DFT results

## Cu4BiP10 [R3m, No. 160], Sn substitutional on Bi (Sn(Bi)), 1-in-4 replacement
PBEsol+D3(BJ) results
remark: doubtful: it includes the strain energy of another functional's geometry
substitution energy: -0.70 eV

## Pd6Cu2B [Fm-3m, No. 225], Ag substitutional on Pd (Ag(Pd)), 1-in-24 replacement
LDA results
remark: doubtful: it includes the strain energy of another functional's geometry
substitution energy: 0.40 eV

## Na2TcI6 [R-3], Br substituting for I, 1 in 24
r2SCAN results
remark: doubtful: it includes the strain energy of another functional's geometry
substitution energy: -0.47 eV

## ordered PbS0.375Se0.375Te0.25 [Pm, No. 6], In substitutional on Pb (In(Pb)) (site 1 of 8), 1-in-16 replacement
PET-OMAD-S (machine-learned potential) results
substitution energy: 0.32 eV

## CdSnSCl2 [Cmcm], Se substituting for Cl, 1 in 12
mBEEF results
remark: doubtful: it includes the strain energy of another functional's geometry
substitution energy: 2.35 eV

## Pd3InSn2 [C2/m, No. 12], Zn substitutional on In (Zn(In)), 1-in-6 replacement
r2SCAN results
substitution energy: 0.52 eV

## SiBi4Se7 [P-3m1, No. 164], Ge substitutional on Bi (Ge(Bi)) (site 1 of 2), 1-in-12 replacement
r²SCAN+rVV10 results
substitution energy: 0.57 eV

## Sc2In3GaN6 [P3m1, No. 156], Mg substitutional on In (Mg(In)) (site 1 of 3), 1-in-9 replacement
LDA results
remark: doubtful: it includes the strain energy of another functional's geometry
substitution energy: -1.27 eV

## FeIrO4 [I41md, No. 109], Mn substitutional on Fe (Mn(Fe)), 1-in-4 replacement
r²SCAN+rVV10 results
remark: doubtful: the cells may be in different spin or electronic states, so their differences needn't come from the stated change
substitution energy: -1.86 eV

## YInV2O8 [I-4m2], Ti substituting for V (site 2 of 2), 1 in 8
PBEsol results
substitution energy: 1.27 eV

## calcium titanate-type MgAl2O4, Rh substitutional on Al (Rh(Al)), 1-in-12 replacement
PET-OMat-S (machine-learned potential) results
substitution energy: 6.18 eV

## SiO2 [P21/c, No. 14], B substitutional on Si (B(Si)) (site 3 of 4), 1-in-16 replacement
r2SCAN results
substitution energy: 4.70 eV